| crystal | space group | system | functional | remark | E_form [eV] |
|---|---|---|---|---|---|
| Nb2CN | Cmc21 | neutral Nb vacancy, 32-atom cell, from the pure elements | optPBE-vdW | doubtful: it includes the strain energy of another functional's geometry | 4.11 |
| ε-dititanium nitride | - | neutral nitrogen vacancy defect (VN), 24-atom supercell, Ti-rich conditions | PET-MAD-S 1.6 (machine-learned potential) | - | 0.35 |
| InGa4AsSb4 | R3m | neutral Ga interstitial, 30-atom cell, from the pure elements | rMS-RPBEl | doubtful: it includes the strain energy of another functional's geometry | 1.54 |
| Ba3SrPt3 | R-3 | neutral Sr vacancy, 28-atom cell, from the pure elements | PET-MAD-S 1.6 (machine-learned potential) | - | 2.39 |
| hexagonal Cr2Mo3N5 | #187 | neutral carbon in an interstitial position (C_i), 40-atom host supercell, chemical potentials taken from the elemental phases | HSE06 | doubtful: it includes the strain energy of another functional's geometry | 3.09 |
| hexagonal LuO2Rb | #194 | neutral copper in an interstitial position (Cu_i), 32-atom host supercell, chemical potentials taken from the elemental phases | MACE-MPA-0 (machine-learned potential) | doubtful | 3.25 |
| tetragonal HLiPd | #123 | neutral lithium vacancy defect (VLi), 48-atom host supercell, chemical potentials taken from the elemental phases | HSE06 | doubtful: it includes the strain energy of another functional's geometry | 0.93 |
| orthorhombic Al2Ti | #59 | neutral titanium vacancy defect (VTi), 24-atom supercell, Al-rich conditions | PBEsol | - | 1.71 |
| GaAlPSb | P3m1 | neutral Al vacancy (next to 1 P and 3 Sb), 48-atom cell, from the pure elements | HSE06 | doubtful: it includes the strain energy of another functional's geometry | 2.87 |
| cubic Ba6HfO8 | #225 | neutral barium self-interstitial (Ba_i), 30-atom host supercell, chemical potentials taken from the elemental phases | MS1 | doubtful: it includes the strain energy of another functional's geometry | 1.64 |
| orthorhombic ordered Cd0.25Zn0.75Se | #25 | neutral zinc antisite on the cadmium site (ZnCd), 32-atom host supercell, chemical potentials taken from the elemental phases | r2SCAN | - | -0.18 |
| tetragonal In5RhSc | #123 | neutral rhodium vacancy defect (VRh), 28-atom host supercell, chemical potentials taken from the elemental phases | r2SCAN | - | 1.76 |
| tetragonal NbNiSi2 | #129 | neutral silicon vacancy defect (VSi) (8-fold site), 32-atom host supercell, chemical potentials taken from the elemental phases | HSE06 | doubtful: it includes the strain energy of another functional's geometry | 2.64 |
| rhombohedral Al7AsP6 | #160 | neutral aluminum vacancy defect (VAl) (site 7 of 7), 56-atom host supercell, chemical potentials taken from the elemental phases | HSE06 | doubtful: it includes the strain energy of another functional's geometry | 5.66 |
| triclinic As2Bi3SbY6 | #2 | neutral yttrium vacancy defect (VY) (next to 2 As, 3 Bi and 1 Sb), 36-atom host supercell, chemical potentials taken from the elemental phases | PBEsol | - | 4.47 |
| rhombohedral LuO6Sc2Y | #146 | neutral scandium antisite on the lutetium site (ScLu), 40-atom host supercell, chemical potentials taken from the elemental phases | OFR2 | doubtful: it includes the strain energy of another functional's geometry | 0.16 |